Q: What does r²SCAN give for interstitial Ir in TiSi2 (space group Fddd)?
A: The Bader charge of Ir is -3.13 e, the magnetic moment of Ir is 0 μB, the relaxation volume is 27.4 Å³, the shortest Ir-Si distance is 2.22 Å and the shortest Ir-Ti distance is 2.62 Å.

Task: estimate the r²SCAN result for vacancy-assisted Ir migration in nickel silicide (NiSi) (space group Pnma, no. 62) (Ni sublattice, paired with V_Ni, lattice parameters b < a < c).
Answer: Bader charge of Ir (at the transition state) -1.85 e, magnetic moment of Ir (at the transition state) 0 μB, relaxation volume (at the transition state) 4.8 Å³, shortest Ir-Si distance (at the transition state) 2.27 Å and shortest Ir-Ni distance (at the transition state) 2.79 Å